Calculated properties

Within transition-state theory on ωB97M-V//r2SCAN+rVV10, the reaction HfCl4 → HfCl3* + Cl* at a full inhibitor layer of 1,2,4-triazole (bound by triazole + OH* → C2H2N3* + H2O; 4.2 per nm²), less one molecule per cell, on amorphous HfO2 with 6.7 OH per nm² (1.19 nm² cell, gas at 10 Pa) (remark: not checked against measurements; an unconfirmed saddle; one patch of a glass that a learned potential made; the product can fall back, so it assumes a further step that takes 1 s; with estimated vibrations) is found to have a log10 of the net rate per site in s⁻¹, ignoring competing reactions (150 °C) of 0.0, a log10 of the net rate per site in s⁻¹, ignoring competing reactions (250 °C) of 1.1 and a log10 of the net rate per site in s⁻¹, ignoring competing reactions (350 °C) of -0.4.